Calculated properties

compound; space group; case; theory; remark; result
amorphous In-Ga-Zn-O (In:Ga:Zn = 4:2:3); -; "In atom (bonded to 5 O; to 6 O without the defect; 2.41 Å from the defect) at an O vacancy (charge +2; the missing O was bonded to 2 In, 1 Ga and 1 Zn; nearest metals Zn at 2.0 Å, In at 2.3 Å, In at 2.4 Å, Ga at 2.5 Å and Ga at 2.7 Å)"; r²SCAN; "not checked against measurements; a learned potential made the glass; without the cell's charged background, about 0.2 eV higher per unit of positive charge; with the core hole its sign may differ"; "initial-state In 1s binding energy relative to the average for indium in the defect-free film 0.05 eV; initial-state indium 1s core-electron binding energy minus that of the same atom without the defect 0.12 eV"
RhSi; #62; Al_Si center; PBEsol + defect scattering theory; "not checked against measurements; only the initial slope, as a whole at.% may add far less"; direction-averaged residual resistivity per atomic percent in the dilute limit 24.1 μΩ cm per at.%
4H-SiC; -; B_Si-V_C, 4H polytype, charge +1, on the C site with 4 Si at 1.88 to 1.90 Å and the Si site with 4 C at 1.89 to 1.90 Å, atom: C with 1 B at 1.64 Å and 3 Si at 1.91 to 1.92 Å, 1.6 Å from the defect; HSE06 ΔSCF on r2SCAN geometries; such values missed their lab check; "C 1s core-level shift relative to the same site in the perfect crystal 0.50 eV; C 1s BE shift referenced to the mean over C sites in the pristine host 0.53 eV"
InGaZnO4 quenched into the amorphous state at 3 K ps⁻¹; -; "In atom (bonded to 6 O; 3.87 Å from the defect) at an O vacancy holding two H (charge +2; as one H on metal and a hydroxyl; the missing O was bonded to 1 In, 1 Ga and 1 Zn; nearest metals In at 2.0 Å, Ga at 2.0 Å, Zn at 2.5 Å, Zn at 2.9 Å and Ga at 2.9 Å)"; LAK on r2SCAN geometries; "such values missed their lab check, which had only other elements; a learned potential made the glass"; C_Q(¹¹⁵In) 161 MHz
bare Ir(111); -; "C atom (in C2H6B; bonded to 3 H and B) of reacted BMe3 (split into C2H6B (on Ir) and CH3 (on Ir)), coverage 0.98 per nm²"; RPBE ΔSCF on r2SCAN+rVV10 geometries; "its lab check passed, but had no case like this; other products may be lower"; C 1s binding energy (referenced to the Fermi level, calibrated to one measured line) 283.00 eV
hcp Ca; -; -; r²SCAN; not checked against measurements; "percentage Ca s character of the projected density of states at the Fermi level 13 %; Ca-p fraction of the projected DOS at the Fermi energy 47 %; Ca d-orbital share of the PDOS at E_F 40 %"
the reaction Ru(C2H5)Cl(CO)3* → RuCl(CO)3* + C2H5* on Ru(0001); -; -; harmonic transition-state theory on rev-vdW-DF2; "this method missed its lab check on barriers; only an estimate, as no saddle converged"; log10 of the reverse rate coefficient in s⁻¹ per surface site at 300 °C, for unit coverages of the reacting species -4.7
β-Si3N4(0001) with mixed NH2 (6.0 per nm²) and NH (6.0 per nm²) termination; -; "reaction N-WF5* + NH3 → N-WF4(NH2)* + HF (co-reactant's ligand exchange; following N-H* + WF6 → N-WF5* + HF; the grafted W is bonded to one N of the surface; one surface proton has also moved), 1.50 nm² supercell"; r2SCAN+rVV10; -; "difference in zero-point energy between the transition state and the adsorbed state 0.04 eV; zero-point vibrational contribution to the energy of the activated complex, relative to the separated reactants 0.12 eV; change in the pre-reaction adsorption energy on including ZPE 0.08 eV; zero-point vibrational contribution to the energy of reaction, from isolated reactants to isolated products -0.01 eV"
interstitial H in non-crystalline Ga-Zn oxide of metal ratio Ga:Zn = 5:1; -; 174-atom supercell, sample 4, E_F at the CBM, referenced to ½H2; HSE06; "a learned potential made the glass; not checked against measurements; includes a lasting rearrangement of the glass"; formation energy of a hydroxyl with two nearby trapped electrons at the most stable site in charge state -1 0.19 eV
clean tungsten (110) surface; -; "reaction Hf(NMe2)4 → Hf(NMe2)3* + NMe2* (Hf(NMe2)4 = tetrakis(dimethylamido)hafnium) at a full inhibitor layer of isopropanol (bound by iPrOH → C3H7O* + ½ H2; 4.0 per nm²), less one molecule per cell,, at a gas pressure of 10 Pa, in a 1.48 nm² simulation cell"; transition-state theory on rev-vdW-DF2//r2SCAN+rVV10; "not checked against measurements; the inhibitors move aside, over an unknown barrier; with estimated vibrations"; base-10 logarithm of the unimolecular rate constant from the adsorbed state in s⁻¹ at 250 °C -8.5
polar o-ZrO2 co-doped with cation-site Y (3.12%) and anion-site F (1.56%); -; unstressed, disorder represented by a single Zr31YO63F quasirandom cell; PBEsol; not checked against measurements; theoretical energy gap (counting any defect levels) 3.9 eV
amorphous SiO2 with 4.1 OH per nm²; -; "etch step (*O)2SiF2 + CF4(g) → (*O)SiF3 + *OCF3 (CF4 breaking the Si-O back bond; once the site has reacted with 1 HF), at the Si that starts bonded to F at 1.57, F at 1.58, O at 1.60 and O at 1.61 Å, whose 1.61 Å bond breaks, 1.45 nm² cell"; HSE06-D3(BJ)//r2SCAN+rVV10 with a ωB97M-V cluster correction; "not checked against measurements; one patch of a glass that a learned potential made; one site of one small amorphous model; the surface is metastable, as it has a lower form"; "E_ads of the reactant (negative if bound) -0.21 eV; ΔE (separated reactants → product) -0.31 eV"
Al3Nb; I4/mmm; 0.2 at.% excess Al, D022 structure; PBEsol + dilute-defect thermodynamics; "the same calculation in r2SCAN missed its lab check on diffusion in compounds; a lower path may exist"; Q_eff for c-axis diffusion via divacancies at 300 °C, E_f + E_m 5.73 eV
rutile TiO2 with 2 Al for Ti and 2 Cl for O in 8 formula units; -; lowest arrangement found, stress-free, space group Cm, the ideal rutile cell's axes a ≤ b; PBEsol; "not checked against measurements; undoped rutile TiO2 comes out much too soft; includes local shifts around the defects"; "average polar displacement of Ti along a 0.073 Å; average polar displacement of Ti along b 0.073 Å; mean Ti polar displacement ⟨u_c⟩ 0.047 Å"
SiMe3(NMe2) adsorbed on bare α-Al2O3(0001); -; coverage 0.73 per nm², intact; r2SCAN+rVV10; not checked against measurements; adsorption energy E_ads (negative = exothermic) -2.36 eV
gaseous HfEt(NMe2)2; -; name: bis(dimethylamido)(ethyl)hafnium; PBE0-D3(BJ)//ωB97X-D3(BJ); not checked against measurements; "vertical ionisation energy (VIE) 5.73 eV; adiabatic ionisation energy to the rearranged cation 5.29 eV; VEA 0.10 eV"
C-doped Σ7 (321)[-111] symmetric tilt grain boundary of fcc Rh; -; segregant areal density 1.23 nm^-2; RPBE; the same calculation in r2SCAN missed its lab check; minimum segregation energy over all sites, relative to the most stable bulk Rh site (negative if bound) -0.36 eV
the reaction BH2N(CH3)2* → N(CH3)2* + BH2* on Mo(321); -; -; optB88-vdW//rev-vdW-DF2; not checked against measurements; reaction energy at infinite separation of the adsorbed species -0.55 eV
electron-impact ion-pair formation from gas-phase Pb(OH)2 yielding Pb(OH)⁺ and OH⁻; -; -; CCSD(T)//ωB97X-D3(BJ); not checked against measurements; thermodynamic threshold energy at 0 K 8.64 eV
adsorbate-free Pt(111); -; "O atom (in ClMoO2; bonded to Mo) of the adsorbed product of the step MoO2Cl2 → MoO2Cl* + Cl*, adsorbed at an areal density of 0.94/nm²"; PBEsol ΔSCF on r2SCAN+rVV10 geometries; "not checked against measurements; the program warned about the relaxation's electronic state; the product may have lower forms"; O 1s BE shift (after adding the work function of the surface without adsorbates, reference: O attached to Mo in MoO2Cl2 vapor) -2.79 eV
dissociative attachment process e + ZnF(NH2) → F + Zn(NH2)⁻ in the gas phase; -; -; CCSD(T)//ωB97X-D3(BJ); not checked against measurements; thermodynamic threshold energy at 0 K 4.27 eV
alpha-GeTe; R3m; interstitial As; DD-RSH-CAM; "a lower state may be missing; this method missed its lab check"; "highest stable defect charge state 0.00 e; lowest stable charge state -1 e"
MgO; -; Pt_i center, μ_i = μ_i(pure element) for every species; r2SCAN with HSE06 band edges; "a lower state may be missing; not checked against measurements"; "ΔH_f (E_F = E_VBM + E_g/2) 10.53 eV; preferred defect charge q with the electron chemical potential at mid-gap 0.00 e"
gas-phase ion-pair formation e⁻ + AlMe(OMe)2 → Al(OMe)2⁺ + CH3⁻ + e⁻; -; -; B2GP-PLYP-D3(BJ)//ωB97X-D3(BJ); not checked against measurements; thermodynamic threshold energy at 0 K 10.31 eV